Calculated properties

| compound | space group | system | functional | remark | result |
|---|---|---|---|---|---|
| La-doped wurtzite Al<sub>0.67</sub>Sc<sub>0.33</sub>N with La on 4.17% of cation sites | - | zero stress, one Al<sub>30</sub>Sc<sub>16</sub>La<sub>2</sub>N<sub>48</sub> special quasirandom structure (SQS) | r2SCAN+rVV10 | - | effective coordination number around N 3.7; mean interatomic distance from N to its bonded neighbors 1.957 Å |
| aqueous ligand substitution [In(C<sub>2</sub>H<sub>7</sub>NO)(H<sub>2</sub>O)<sub>4</sub>]³⁺ + C<sub>2</sub>H<sub>7</sub>NO → [In(C<sub>2</sub>H<sub>7</sub>NO)<sub>2</sub>(H<sub>2</sub>O)<sub>2</sub>]³⁺ + 2 H<sub>2</sub>O | - | ligand, in any protonation state: ethanolamine | DLPNO-CCSD(T)/CBS//B3LYP-D4 plus ωB97M-V/SMD solvation with no outer waters | the same calculation in ωB97M-V/SMD missed its lab check; the method's mean absolute error on like measurements is 9.5 log units | decadic logarithm of the complexation constant at 25 °C 9.0 |
| reaction RhCp(CO)* → Rh(Cp)* + CO* on Al/Rh-terminated RhAl(110) | - | - | harmonic transition-state theory on r2SCAN+rVV10//rev-vdW-DF2 | the same calculation in rev-vdW-DF2 missed its lab check on barriers | log10 of the forward rate constant in s⁻¹ at 200 °C 7.6; log10 of the forward rate constant in s⁻¹ at 300 °C 8.5; log10 of the forward rate constant in s⁻¹ at 400 °C 9.2; common logarithm of the rate constant of the back reaction in s⁻¹ per site, at 300 °C and unit coverages 7.3 |
| Al(N(CH<sub>3</sub>)<sub>2</sub>)2F* decomposition to Al(N(CH<sub>3</sub>)<sub>2</sub>)F* and N(CH<sub>3</sub>)<sub>2</sub>* on the Al-terminated (110) surface of Al<sub>3</sub>Ta | - | - | harmonic transition-state theory on optB88-vdW//rev-vdW-DF2 | the same calculation in rev-vdW-DF2 missed its lab check on barriers | log10 of the forward rate constant in s⁻¹ at 200 °C 2.8; log10 of the forward rate constant in s⁻¹ at 300 °C 4.6; log10 of the forward rate constant in s⁻¹ at 400 °C 5.9; common logarithm of the rate constant of the back reaction in s⁻¹ per site, at 300 °C and unit coverages 7.9; log10 of the fraction of gas-phase collisions with the surface that lead to reaction at 300 °C 0.0 |
| a-In–Ga–Zn–O with cation ratio In:Ga:Zn = 1:4:1 | - | O atom (neighbours Ga at 1.81 Å (which has 3 O), Ga at 1.92 Å (6 O), Ga at 1.94 Å (5 O); 3.24 Å from the defect) at an O vacancy (charge +1; the missing O was bonded to 1 In, 2 Ga and 1 Zn; nearest metals Ga at 1.7 Å, Zn at 2.0 Å, Ga at 2.3 Å, In at 2.4 Å and Ga at 3.5 Å) | LAK on r2SCAN geometries | not checked against measurements; a learned potential made the glass; this form is never the stable one in HSE06 | ¹⁷O isotropic hyperfine coupling constant -28.9 MHz; smallest-magnitude principal component of the oxygen-17 hyperfine interaction -19.7 MHz; ¹⁷O HFC tensor principal value of intermediate magnitude -19.9 MHz; principal ¹⁷O hyperfine coupling constant of largest magnitude -47.1 MHz |
| gas-phase ion-pair formation e⁻ + ZnH(OtBu) → Zn(OtBu)⁺ + H⁻ + e⁻ | - | - | CCSD(T)//ωB97X-D3(BJ) | not checked against measurements | thermodynamic energy threshold E<sub>thr</sub> at 0 K 10.69 eV |
| diamond cubic Si | Fd-3m | substitutional Ni, charge -1, spin 1/2, about Cs symmetry, nucleus: Si with 1 Ni at 2.27 Å and 3 Si at 2.35 to 2.39 Å, 2.27 Å from the atom with the most spin, mean of 2 alike | PBEsol on HSE06 geometries | not the lowest state that a search found; the ground state is unsure | net spin within the atom's Voronoi cell 0.108 electrons |
| orthorhombic Ru<sub>2</sub>Si | Pnma | at stoichiometry | RPBE + transition-state theory with r2SCAN vibrations | the same calculation in r2SCAN missed its lab check on diffusion in compounds; a lower path may exist | Arrhenius activation energy of the a-axis net-transport diffusion coefficient (not the tracer one) of Si at 300 °C 3.56 eV; log₁₀(D<sub>a</sub> / cm² s⁻¹) for net Si transport at 100 °C (non-tracer) -48.2; log₁₀(D<sub>a</sub> / cm² s⁻¹) for net Si transport at 300 °C (non-tracer) -31.6; log₁₀(D<sub>a</sub> / cm² s⁻¹) for net Si transport at 400 °C (non-tracer) -26.9 |
| formation of MoO<sub>2</sub>Cl* and NH* from MoO<sub>2</sub>(NH)Cl* on the Mo/N-terminated (001) facet of β-phase Mo<sub>2</sub>N | - | - | optB88-vdW//rev-vdW-DF2 | the same calculation in rev-vdW-DF2 missed its lab check; the program warned about an electronic state | E<sub>TS</sub> − E<sub>IS</sub>, with the adsorbed reactant as initial state 1.06 eV |
| amorphous Ga-Zn mixed oxide with a molar Ga-to-Zn ratio of 5:1 | - | O atom (of a hydroxyl; neighbours Ga at 1.89 Å (which has 5 O), Ga at 1.90 Å (5 O); H at 1.004 Å; 1.0 Å from the defect) at interstitial H (charge +1; as a hydroxyl; nearest metals Zn at 2.4 Å, Ga at 2.6 Å, Ga at 2.6 Å, Zn at 2.8 Å and Zn at 2.8 Å) | LAK on r2SCAN geometries | such values missed their lab check; a learned potential made the glass; the sign means little, as η is near 1 | oxygen-17 quadrupolar coupling C_Q -5.55 MHz; EFG asymmetry parameter η 0.90 |
| a-InGaZnO<sub>4</sub> obtained at a quenching rate of 270 K ps⁻¹ | - | O atom (bonded to 1 In, 2 Ga and 1 Zn; 3.69 Å from the defect) at interstitial H (charge -1; as H on metal; nearest metals Ga at 1.6 Å, Ga at 2.0 Å, In at 2.6 Å, Zn at 3.5 Å and Zn at 3.5 Å) | LAK on r2SCAN geometries | such values missed their lab check; a learned potential made the glass; usually not the lowest form at this charge | oxygen-17 quadrupolar coupling C_Q -2.84 MHz |
| single gas-phase pair of neutral Mn and Bi atoms | - | lowest-energy electronic solution found, head-on encounter, energy as E<sub>CM</sub> | scalar-relativistic MP2 | not checked against measurements | distance of closest approach at 1000 eV 0.662 Å; distance of closest approach at 3000 eV 0.4802 Å |